Calculated properties

BaTiSe3 (P4mm); AM05; formation energy from the elements: -1.5 eV per atom
TiCoPtAl (#216); r2SCAN+rVV10; lowest q = 0 optical phonon frequency ν_opt (minus sign if imaginary): 170.3 cm⁻¹
CsSrBi (#129), under 1 GPa pressure; HSEsol; computed minimum vertical band gap: 1.437 eV; median of the optical transition energies: 3.620 eV
ScZr2Rh4Zn (R-3m); rMS-RPBEl; density of electronic states g(E) within roughly 0.2 eV on either side of the Fermi level: 0.608 states/eV per atom
C6HF5O (#9), -1% axial strain in the [100] direction; r2SCAN+D3(BJ)-ATM; E_strain: 0.048 meV atom⁻¹; uniaxial stress (tension positive): -0.113 GPa
Ti2TaMoRh2 (P4mm), on the lattice of Ti2TaMoCu2; DFT-r2SCAN; B_0: 213 GPa
SrCu3Ge4O12 (Im-3), on the lattice of SrCu3Sn4O12; MACE-MPA-0 (machine-learned potential); Voigt–Reuss–Hill shear modulus: 17.62 GPa; polycrystalline Young's modulus (Hill): 49.28 GPa; elastic modulus C11: 149.1 GPa; elastic modulus C12: 47.11 GPa; elastic modulus C44: 6.97 GPa; ν_VRH: 0.399
InGa3N4 (#160); SCAN+rVV10; average volume per atom: 12 Å3/atom